Calculated properties

Q: What does mBEEF give for cubic Cl (I-43m, #217)?
A: The electron effective mass is 1.23 m_e.

Task: estimate the PBEsol result for monoclinic AgCNS (+2.25% [100]/[010] shear strain) (remark: doubtful: it relaxed to a cell whose proportions differ from the given one's by over 8%).
Answer: electron effective mass 0.58 m_e

Q: What does TM give for rhombohedral BaGa2B2O7 (R32, #155)?
A: The electron effective mass is 0.56 m_e.

Q: What does LDA give for monoclinic Mg2SnGeO4 (Cm, #8)?
A: The electron effective mass is 3.68 m_e.

Task: estimate the HLE17 result for orthorhombic SO2Cl2 (Fdd2, #43) (remark: doubtful).
Answer: electron effective mass 1.77 m_e

Q: What does HSE06 give for BaPbMo2O8 (I-4)?
A: The electron effective mass is 1.20 m_e.

Task: estimate the rVV10 result for orthorhombic CO2 (Pbcn, #60) (at 4.5 GPa).
Answer: electron effective mass 0.80 m_e

Task: estimate the OFR2 result for tetragonal Li2PbCrO4 (I-42m, #121).
Answer: electron effective mass 1.31 m_e

Q: What does PBEsol give for coesite (SiO2) (ε_biax = +2% in the (100) plane, all other strains zero)?
A: The electron effective mass is 0.47 m_e.
Measurements on SiO2 (amorphous) find an electron mass of 0.5 m_e (film, tunnelling effective mass, thermally grown thin oxide, Fowler-Nordheim tunnelling).

Task: estimate the mBJ result for hexagonal diamond Si (P63/mmc, #194) (+0.75% [0001]/[1-100] shear strain) (remark: doubtful).
Answer: electron effective mass 0.30 m_e
When unstrained Si (phase not stated) is measured, the electron mass is 0.19 m_e (light electrons (smaller of two masses)).

Task: estimate the PBEsol result for LaScAl2O6 (P4/mmm) (at 3 GPa).
Answer: electron effective mass 0.73 m_e

Task: estimate the rVV10 result for triclinic C4H5N3O2 (P1, #1) (-2% strain applied along the [010] axis) (remark: doubtful).
Answer: electron effective mass 2.41 m_e

Task: estimate the r2SCAN result for rhombohedral Pb3MgSe4 (R-3m, #166).
Answer: electron effective mass 0.25 m_e

Q: What does r2SCAN give for rhombohedral GaAl4PAs4 (R3m, #160) (same cell size and shape as InAl4PAs4)?
A: The electron effective mass is 0.12 m_e.

Q: What does PBEsol give for trigonal Cd3SSe2 (P3m1, #156)?
A: The electron effective mass is 0.07 m_e.

Task: estimate the r2SCAN result for C4Br6 (C2/m) (remark: doubtful).
Answer: electron effective mass 1.79 m_e

Task: estimate the rev-vdW-DF2 result for monoclinic HfSn4S8Se2 (C2/m, #12).
Answer: electron effective mass 0.93 m_e

Q: What does r2SCAN give for a free-standing 2D crystal of InGaSSe (isotropic in-plane strain of +0.75%)?
A: The electron effective mass is 0.32 m_e.

Task: estimate the rVV10 result for triclinic C9H3BCl4F2N2 (P-1, #2) (remark: doubtful).
Answer: electron effective mass 2.93 m_e

Q: What does r2SCAN give for monoclinic Sc2In2Al3N7 (Cm, #8)?
A: The electron effective mass is 0.88 m_e.

Task: estimate the r2SCAN result for tetragonal BeLi2SiTe4 (I-42m, #121).
Answer: electron effective mass 0.29 m_e

Task: estimate the r2SCAN+D3(BJ) result for triclinic C6H18N8O6S2 (P-1, #2) (-3.6% (001) biaxial strain).
Answer: electron effective mass 2.31 m_e

Q: What does HSE06+D3 give for C10H4Cl2N2S (P-1)?
A: The electron effective mass is 2.92 m_e.

Q: What does r2SCAN give for Ba4SSe3 (Cmmm) (remark: doubtful)?
A: The electron effective mass is 0.42 m_e.

Q: What does rev-vdW-DF2 give for monoclinic SbAs3Se6 (P21/m, #11) (+1.6% strain along [100], no Poisson relaxation)?
A: The electron effective mass is 0.19 m_e.

Q: What does PBEsol give for orthorhombic Ca3SnF2 (Cmcm, #63) (at 1.5 GPa) (remark: doubtful)?
A: The electron effective mass is 0.48 m_e.

Task: estimate the rVV10 result for monoclinic C4H4As8 (P21/c, #14) (remark: doubtful).
Answer: electron effective mass 0.66 m_e

Q: What does r2SCAN+rVV10 give for trigonal CaB2F8 (P-3m1, #164) (+1.6% (0001) biaxial strain)?
A: The electron effective mass is 0.85 m_e.

Q: What does r2SCAN give for hexagonal ZrSiC2 (P63mc, #186)?
A: The electron effective mass is 0.25 m_e.

Task: estimate the r2SCAN result for orthorhombic Cd4SnTe5 (Imm2, #44).
Answer: electron effective mass 0.54 m_e

Task: estimate the vdW-DF2 result for monoclinic C4H4N6S2 (C2/c, #15) (remark: doubtful).
Answer: electron effective mass 4.77 m_e

Task: estimate the PBEsol+D3(BJ)-ATM result for orthorhombic Na2SnS2Te (Imm2, #44).
Answer: electron effective mass 0.26 m_e